Task: estimate the r²SCAN+SOC result for VCrGa (P3m1).
Answer: magnetocrystalline anisotropy coefficient -0.045 MJ/m³ and magnetocrystalline anisotropy energy -0.0057 meV per magnetic atom

Q: What does DFT-r2SCAN give for the 189Os nuclear gamma resonance (NGR) spectrum of Na3Cd3OsO8 (No. 166)?
A: The signed quadrupole coupling constant (QCC) of Os is 10.54 mm/s, the zz component of the Os electric-field-gradient tensor in its principal axis system is 14.8 ×10²¹ V/m² and the EFG asymmetry parameter η at the Os site is 0.00.

Task: estimate the rev-vdW-DF2 result for rock-salt lithium iodide.
Answer: zone-center transverse-optic mode frequency ω_TO 145 cm-1
Experimentally, LiI (Fm-3m) has a zone-centre TO phonon of 144 cm⁻¹ (NaCl structure).

Task: estimate the DFT-r2SCAN result for Sc2CoNi3 (No. 166).
Answer: second-order elastic constant C44 43.7 GPa and second-order elastic constant C14 15.2 GPa

Q: What does r²SCAN with HSE06 band edges give for a niobium substitutional on molybdenum (Nb_{Mo}) in lutetium molybdate (No. 60) (Wyckoff 8d, x = 0.14, y = 0.39, z = 0.38, optimal growth conditions for forming this defect)?
A: The energy of defect formation with the Fermi level at the gap centre is 1.86 eV.

Task: estimate the r²SCAN with HSE06 band edges result for a manganese substitutional on titanium (Mn_{Ti}) in TiSi2O6 (No. 15) (remark: further charges may be stable).
Answer: trap level E_t − E_v (0/−) 3.29 eV and trap depth E_c − E_t (0/−) 1.92 eV

Task: estimate the r²SCAN+SOC result for Cr3RhIr4 (No. 139).
Answer: magnetocrystalline anisotropy coefficient -12.4 MJ/m³ and magnetocrystalline anisotropy energy -2.8 meV per magnetic atom

Task: estimate the r²SCAN with HSE06 band edges result for a chlorine substitutional on oxygen (Cl_{O}) in K2NiF4-type calcium orthosilicate (4e site at (0, 0, 0.16), most favorable growth conditions for the defect) (remark: further charges may be stable).
Answer: formation energy at the VBM for charge state +1 -0.89 eV